Computed values

According to DFT-PBE, NiPt3O8 [P-3m1] has a mh* (harmonic average over directions) of 2.509 m0.
At the DFT-r2SCAN level, ordered ZnS₀.₈Se₀.₂ [Imm2, No. 44] shows a mh* (harmonic average over directions) of 0.424 m0.
At the DFT-PBEsol level, ordered CuIn₀.₅Al₀.₅O₂ [C2/m, No. 12] (remark: doubtful) shows a mh* (harmonic average over directions) of 2.958 m0.
At the DFT-PBEsol level, Al1 Ga3 In1 N8 Y3 [C222, No. 21] shows a mh* (harmonic average over directions) of 0.467 m0.
According to DFT-PBEsol, ordered In₀.₄Ga₀.₂Al₀.₄P₀.₄As₀.₆ [Pm, No. 6] has a mh* (harmonic average over directions) of 0.152 m0 and a mixing energy relative to Ga₃Al₂P₂As₃ and In₃Al₂P₂As₃ in the Cm structure of -0.088 meV atom⁻¹.
At the LAK level, rhombohedral LaAlO3 [R-3c] shows a mh* (harmonic average over directions) of 1.679 m0.
According to DFT-PBEsol, Br2 Cl1 La1 [Pm, No. 6] (remark: doubtful) has a mh* (harmonic average over directions) of 0.911 m0.
According to DFT-PBE, Cl6 Cs1 Pt1 Rb1 [F4̄3m, No. 216] has a mh* (harmonic average over directions) of 3.388 m0, a max. Γ phonon freq. (computed cell) of 319.0 1/cm and a mixing energy relative to Cs₂PtCl₆ and Rb₂PtCl₆ in the Fm3̄m structure of 2.431 meV atom⁻¹.
According to r2SCAN+rVV10, Pb1 S1 Se1 Sn1 [R3m, No. 160] (remark: doubtful: the gap is so narrow that the bands may be inverted) has a mh* (harmonic average over directions) of 0.101 m0.
At the DFT-r2SCAN level, Cd2 S3 Se2 Te1 Zn4 [Cm, No. 8] (remark: doubtful) shows a mh* (harmonic average over directions) of 0.521 m0.
According to DFT (LDA), a 2D form of Cl3 Sc1 [R3̄, No. 148] (layer count 4) has a mh* (harmonic average over directions) of 3.395 m0.
According to PBE+D3(BJ), ordered H₂Mg₀.₅Zn₀.₅O₂ [C2/m, No. 12] (remark: doubtful) has a mh* (harmonic average over directions) of 1.346 m0.
According to DFT-PBE, KNaBi2Hf4O12 [Pmm2] has a mh* (harmonic average over directions) of 1.750 m0.
According to DFT-PBEsol, ordered Rb₀.₅K₀.₅AlF₄ [Cmmm, No. 65] (remark: doubtful) has a mh* (harmonic average over directions) of 3.264 m0.
According to DFT-r2SCAN, ordered LiTa₀.₂₅Nb₀.₇₅O₃ [R3, No. 146] has a mh* (harmonic average over directions) of 2.034 m0 and a mixing energy relative to LiNbO₃ and LiTaO₃ in the R3c structure of 1.561 meV atom⁻¹.
At the DFT-PBE level, Al5 As3 In1 P3 [Cm, No. 8] shows a mh* (harmonic average over directions) of 0.280 m0 and a mixing energy relative to In₂PAs and Al₂PAs in the Cm structure of 8.857 meV atom⁻¹.